DFT results

PBEsol predicts that ordered K0.5Na2.5H2F (Cmmm) has a longitudinal speed of sound in a polycrystal of 5.503 km/s, a transverse speed of sound in a polycrystal of 3.322 km/s and an elastic Debye temperature of 446.4 K.
PET-OMat-S (machine-learned potential) predicts that NiCuAl2 intermetallic (Fm-3m) has a longitudinal speed of sound in a polycrystal of 6.070 km/s, a transverse speed of sound in a polycrystal of 3.103 km/s and an elastic Debye temperature of 445.7 K.